Computed values

Zr3FeN (space group Cmcm) by r²SCAN → formation energy -0.84 eV/atom